DFT results

Formula & Symmetry & System & Functional & Remark & eQV_zz/h at the ⁷⁵As nucleus [MHz] \\
\hline
zinc-blende GaAs & F-43m & P on Ga's site, charge +1, spin 1/2, about C3v symmetry, nucleus: As with 4 Ga at 2.45 Å, 7.99 Å from the atom with the most spin, mean of 6 alike & PBEsol on HSE06 geometries & rough, as it's sensitive to the k-mesh & 7.36 \\